At the DD-PBE0 on HSE06 geometries level, a Hf-for-La substitution complexed with a La-site vacancy in hexagonal La2O3 (charge +1, spin 1/2, about C1 symmetry, nucleus: La with 7 O at 2.28 to 2.80 Å, 4.0 Å from the atom with the most spin) (remark: a lower, rearranged state exists; the isotropic part lacks core polarization) shows an isotropic ¹³⁹La hyperfine coupling a of -3.61 MHz and an axial ¹³⁹La hyperfine coupling b (A∥ = a + 2b) of 0.92 MHz.